First-principles data

crystal	method	interface energy [J/m²]
LaPt2/Ga2AsP(001) interface	r2SCAN	0.04
PtSi/Si(111) interface, with segregated Pd	r2SCAN	0.49
Mo3S4 on H-terminated diamond(110)	r2SCAN	-0.26
Zr3Ir on GaAs(001)	r2SCAN	-0.25